Simulation summary

When TiCrV2O8 (space group No. 12) is calculated with SevenNet-0 (machine-learned potential), the elastic Debye temperature is 452.9 K.
We ran PET-OMat-S (machine-learned potential) on SnGe4Si (space group No. 44) and found that its elastic Debye temperature is 312.1 K.
When ordered AlAs0.5P0.5 (space group No. 115) is calculated with GFN1-xTB (tight binding), the elastic Debye temperature is 393.0 K.
We ran AM05 on Li2MgHg (space group P4/mmm) and found that its elastic Debye temperature is 240.8 K.
We ran PBEsol on YSc2AlN4 (space group No. 8) and found that its elastic Debye temperature is 741.7 K.
We ran PBE on ordered In0.25Ga0.75Sb (space group No. 25) (remark: doubtful) and found that its elastic Debye temperature is 220.0 K.
When ordered Na0.5Li0.5TaO3 (space group No. 146) is calculated with PBEsol, the elastic Debye temperature is 496.5 K.
When ScAlIn2O6 (space group No. 146) is calculated with PBEsol, the elastic Debye temperature is 539.7 K.